Computed values

Task: estimate the DFT (r2SCAN) result for a C DB backed by three Si atoms near the interface of SiO$_2$ with the polar faces of 4H-SiC, interface model 3 (0.8 Å into the 4H-SiC from interface 2, the C face, (000-1), of 4H-SiC against SiO2, total charge +1, reaction: C-H + H on an anion → bare C + H2) (remark: one path at one site in one model; the same calculation in HSE06 missed its lab check).
Answer: reactant-state energy relative to the isolated neutral dangling bond, a gas-phase H$_2$ molecule and a hole at the top of the 4H-SiC valence band -1.33 eV and ΔE$_{TS}$ vs. neutral dangling bond, gas-phase H$_2$ and a hole at the 4H-SiC valence band maximum 0.84 eV